First-principles data

Zn6Al3GaO12 [No. 6]; SevenNet-l3i5 (machine-learned potential); atomic volume: 11.1 Å³ per atom
SnSb2Se2Te2 [No. 160], two-dimensional (2D) nanosheet, 1 ML; SevenNet-l3i5+D3(BJ) (machine-learned potential); formation energy: -0.20 eV per atom
rock-salt PbSe [No. 225], F_i^{0} center, Pb-rich case, periodic cell with 32 atoms; LAK (remark: doubtful: it includes the strain energy of another functional's geometry); energy of formation: -2.15 eV
Zr2TaC2N [I4/mmm], (001) surface, 13.7 Å film; DFT (r2SCAN); γ_surf: 1.78 J/m2
Sc2ZnO4 spinel; MACE-MPA-0 (machine-learned potential); bulk elastic modulus: 158 GPa
CrSi2 [No. 181], V_Cr^{0} center, 27-atom simulation cell; DFT-PBEsol; calculated energy of the lowest unoccupied state relative to the highest occupied state: 0.019 eV
Ti8CN3 [No. 21]; DFT-PBEsol; atomic volume: 12.5 Å³ per atom
MoSi4C5 [No. 156], Sb_Si center (site 4 of 4), site fraction 1/16; SevenNet-l3i5 (machine-learned potential); ΔE_sub: 2.95 eV